Within DFT-HSE06, Rb2PtAs2S6 (P-3) is found to have a theoretical least direct gap of 2.16 eV.
Bi2InS4Cl (C2/m) was studied in r2SCAN+rVV10, where its formation energy equals -0.72 eV per atom.
Within DFT-r2SCAN, ZnSiAs2 (P-4m2) is found to have a volume of 21.4 Å³ per atom.
Within r2SCAN+rVV10, Li2CrTcO4 (Cm) is found to have a largest atomic moment of 2.37 μB, a magnetisation of 0.16 T and a lead of parallel spins over the best other order of -16 meV per magnetic atom.
TiH (Pnma) was studied in DFT-PBEsol, where its density equals 4.30 g/cm³ and its states at Fermi level equals 0.72 per eV per atom.
CuTaS3 (Pnma) was studied in DFT-r2SCAN, where its formation energy equals -0.88 eV per atom.
Within r2SCAN+rVV10, Cs2NaPdCl6 (I4/mmm) is found to have a density of 3.70 g/cm³, an energy above competing phases of 30 meV/atom and a cohesive energy of 3.19 eV/atom.
Within DFT-r2SCAN, MgZnSe2 (Pmc21) is found to have a volume of 24.5 Å³ per atom.
AgAlSnSe4 (I-4) was studied in HSEsol, where its magnetic moment equals 0.00 μB per atom.
Within DFT-r2SCAN, LiMoF6 (Fm-3m) is found to have a volume of 14.7 Å³ per atom.
Zr5Os3C (P4/mmm) was studied in DFT-r2SCAN, where its formation energy equals -0.62 eV per atom.
Within DFT-r2SCAN, TmMn6Al6 (Imm2) (remark: 4f moments left out) is found to have a largest atomic moment of 3.09 μB, a magnetisation of 0.00 T, a size of the spin polarisation at Fermi level of 0.0 % and a lead of parallel spins over the best other order of -159 meV per magnetic atom.